Calculated properties

tetragonal Ge3Si2 (space group I41/amd, no. 141), neutral native Ge interstitial, 30-atom supercell | r²SCAN | calculated HOMO-LUMO energy gap ΔEHL: 0.000 eV
tetragonal Y2Ag2Sn intermetallic (space group P4/mbm, no. 127) | GGA-PBEsol | ΔEf: -0.50 eV atom⁻¹
hexagonal Cr4ZnC2P(11-20) (space group P-6m2, no. 187), 4.3-Å-thick slab | PBEsol+DMFT | maximum PM-phase persistent d-shell moment: 0.768 μB | highest instantaneous on-site magnetic moment of the d electrons: 2.024 μB | m*/m_band: 1.612
orthorhombic cadmium mercury sulfide (CdHg2S3) (space group Cmc21, no. 36), Cu incorporated on the Hg sublattice, 1 of 12 replaced | r²SCAN (remark: doubtful) | total spin moment ms of the cell: 0.467 μB | largest single-site spin moment (m_max): 0.169 μB
YPtGa4 (space group Cmcm), (110) surface, 12.2 Å film | HSE | calculated Eg: 0.00 eV
monoclinic Sr3Zn2Al7 intermetallic (space group C2/m, no. 12), neutral Al vacancy defect (7-fold site), 36-atom supercell | r²SCAN | DOS within ~0.4 eV of EF: 0.363 states/eV per atom
tetragonal IrRh4Al5 intermetallic (space group P4/mmm, no. 123), neutral Al vacancy defect (site 2 of 3), 40-atom supercell | MS-PBEl | DOS within ~0.4 eV of EF: 0.192 states/eV per atom
tetragonal Mg2SSe(110) (space group I-42d, no. 122), 6.1-Å-thick slab | PET-MAD-S 1.6 (machine-learned potential) | surface energy: 0.64 J/m²
SnGe2STe2 (space group P3m1), neutral Te-on-S antisite, 24-atom cell, from the pure elements | MS0 (remark: doubtful: it includes the strain energy of another functional's geometry) | E_f: 0.15 eV
triclinic Pt4Cu2Al9 intermetallic (space group P-1, no. 2) | HSE03 | DOS within ~0.4 eV of EF: 0.192 states/eV per atom
Sc5Se8 (space group C2/m), neutral Se-on-Sc antisite (site 2 of 3), 26-atom cell | GGA-PBEsol | DOS within ~0.4 eV of EF: 0.263 states/eV per atom
C54 RuAl2(010), 6.0-Å-thick slab | GGA-PBEsol | surface energy: 2.60 J/m²
monoclinic Fe2Pd8Al intermetallic (space group C2/m, no. 12), (001) slab, 11.6-Å-thick slab | GGA-PBEsol | surface energy: 2.07 J/m²
tetragonal rubidium copper gold chloride (Rb2CuAuCl6) (space group I4/mmm, no. 139) | r²SCAN | cell volume per atom: 26.6 Å3/atom
4H(b)-TaSe2, Y incorporated on the Ta sublattice (site 2 of 2), 1 of 12 replaced | HSE (remark: doubtful: it includes the strain energy of another functional's geometry) | energy of substitution: -0.75 eV
monoclinic KSnFBr2 (space group P21/m, no. 11), neutral native F interstitial, 30-atom supercell | r2SCAN+D3(BJ) | max. displacement of host atoms: 0.794 Å